DFT results

| formula | space group | system | method | remark | result |
|---|---|---|---|---|---|
| Sc3HfN4 | #221 | - | DFT-PBEsol | - | bulk modulus 236 GPa |
| TiZr2HfO8 | #21 | nitrogen at the oxygen position (N_O) (next to 1 Hf and 2 Zr), 12.5% N | PBE0 | doubtful | theoretical widest gap near the Fermi level 2.884 eV |
| CrNbP | #62 | manganese at the chromium position (Mn_Cr), 1 in 8 | MACE-MPA-0 (machine-learned potential) | - | substitution energy -0.44 eV |
| Nb3CN2 (001) surface | #71 | 9.5 Å film | DFT-PBE | - | work function 3.42 eV |
| AlIn4P2As3 (100) surface | #119 | 8.4 Å film | vdW-DF-cx | - | ionization energy 5.06 eV |
| SnHfO4 | Cmmm | (100) surface, 6.8 Å film | LAK | doubtful: it includes the strain energy of another functional's geometry | surface energy 1.06 J/m2 |
| PtSnS2Se2 | #10 | two-dimensional structure, 2 layers | DFT (LDA) | - | cleavage energy 0.27 J/m2 |
| WTi | #65 | - | PET-OMAD-S (machine-learned potential) | - | formation energy -0.01 eV/atom |
| orthorhombic MnP | Pnma | (001) surface, 5.9 Å film | SevenNet-l3i5 (machine-learned potential) | - | surface energy 1.61 J/m2 |
| InGaAl2Sb4 | P222 | Ti substituting for Al (6-fold site), 1 in 8 | MACE-MPA-0 (machine-learned potential) | - | substitution energy -0.29 eV |
| SnSiC2 | #156 | neutral carbon-site vacancy (V_C) (next to 1 Si and 3 Sn), 36-atom cell | DFT-PBEsol | - | theoretical widest gap near the Fermi level 0.753 eV; theoretical gap between filled and empty levels 0.000 eV |
| thorium oxide selenide (ThOSe) | #129 | sulfur at the selenium position (S_Se), 1 in 8 | DFT-r2SCAN | - | substitution energy -0.35 eV |